Calculated properties

With transition-state theory on rev-vdW-DF2//r2SCAN+rVV10, we obtain for the reaction O-SiHCl2* + NH2 → O-SiCl2* + NH3 (hydrogen abstraction by a radical; following O-H* + SiHCl3 → O-SiHCl2* + HCl; the grafted Si is bonded to one O of the surface) on α-cristobalite SiO2(101) with 4.9 single silanols per nm² (1.63 nm² cell) (remark: not checked against measurements; depends by tenths of an eV on whether the radical is hydrogen-bonded; depends on whether the radical takes a hydrogen bond) a log10 of the number of barrier crossings per second per free site from the gas at 1 Torr and 100 °C of 4.6, a log10 of the number of barrier crossings per second per free site from the gas at 1 Torr and 200 °C of 4.5, a log10 of the number of barrier crossings per second per free site from the gas at 1 Torr and 300 °C of 4.4 and a log10 of the number of barrier crossings per second per free site from the gas at 1 Torr and 400 °C of 4.4. With transition-state theory on RPBE//r2SCAN+rVV10, we obtain for the etch step Cl2(g) → Cl (on a further Si) + Cl (on the site's own Si and its neighbour Si), with the surface's Si-Si (the named bond) parted (the first reaction of Cl2 near the Si-Si dimer bond of (*Si)2(*SiH)SiCl) on Si(100)-(2×1), with one H on each dimer atom (1.18 nm² cell) (remark: r2SCAN+rVV10 missed its lab check on barriers; another bond may react more easily) a common logarithm of the reaction frequency per free site in s⁻¹ at 25 °C, gas supplied at 1 Torr of -8.8, a common logarithm of the reaction frequency per free site in s⁻¹ at 250 °C, gas supplied at 1 Torr of -3.9 and a common logarithm of the reaction frequency per free site in s⁻¹ at 600 °C, gas supplied at 1 Torr of -1.1.